Computed values

compound; space group; case; method; result
Cs2RuF6; #225; -; DFT (LDA); largest spin moment on one atom 1.439 μB
K2MnGeF6; #148; under biaxial strain of -1% in the (0001) plane; hybrid DFT (HSE06); "largest spin moment on one atom 4.632 μB; energy relative to the unstrained cell 1.103 meV/atom; mean in-plane stress, positive in tension -0.944 GPa"